compound & space group & method & Voigt–Reuss–Hill shear modulus [GPa] & Young's modulus E in the Hill approximation [GPa] & second-order elastic constant C11 [GPa] & second-order elastic constant C12 [GPa] & second-order elastic constant C13 [GPa] & second-order elastic constant C33 [GPa] \\
\hline
BaAlSiH & P3m1 & DFT-PBEsol & 41.23 & 98.43 & 136.0 & 33.41 & 27.52 & 64.64 \\